Calculated properties

formula  theory  remark  intrinsic activation energy of the surface step, from the adsorbed reactant [eV]
the reaction Ir(CH2CHCH)(CO)3* → Ir(CO)3* + CH2CHCH* on Ir(111)  r2SCAN+rVV10//rev-vdW-DF2  the same calculation in rev-vdW-DF2 missed its lab check  0.00